When the strontium calcium tin sulfide Sr2Ca2SnS5 in C2 is calculated with hybrid DFT (HSE06), the calculated minimum direct energy gap is 2.68 eV. When the zinc tin sulfide ZnSnS2 in Pnma is calculated with hybrid DFT (HSE06), the calculated minimum direct energy gap is 2.69 eV and the calculated energy gap including spin-orbit interaction is 2.21 eV. When the gallium iodide Ga2I3 in R-3 is calculated with r2SCAN+rVV10, the calculated minimum direct energy gap is 1.86 eV. When CaO9Sr4 in I4/mmm is calculated with hybrid DFT (HSE06), the calculated minimum direct energy gap is 4.23 eV, the mass density is 4.50 g/cc and the energy above the lowest-energy combination of other phases is 59 meV per atom. When the magnesium copper arsenide MgCuAs in F-43m is calculated with hybrid DFT (HSE06), the calculated minimum direct energy gap is 0.14 eV. We ran DFT (r2SCAN) on Be(OH)F in C2 and found that its calculated minimum direct energy gap is 6.36 eV. When the rubidium chloride RbCl5 in Cm is calculated with hybrid DFT (HSE06), the calculated minimum direct energy gap is 3.40 eV. We ran hybrid DFT (HSE06) on MgHgO2 in R-3m and found that its calculated minimum direct energy gap is 3.68 eV. When the potassium tantalum oxide K3TaO4 in C2/m is calculated with hybrid DFT (HSE06), the calculated minimum direct energy gap is 5.59 eV. We ran DFT (r2SCAN) on the thorium niobium nitride ThNbN3 in Pm-3m and found that its calculated minimum direct energy gap is 0.07 eV. When As2Mg4Se in Fd-3m is calculated with r2SCAN+rVV10, the calculated minimum direct energy gap is 0.91 eV. When MgSnP2 in P-4m2 is calculated with hybrid DFT (HSE06), the calculated minimum direct energy gap is 1.38 eV.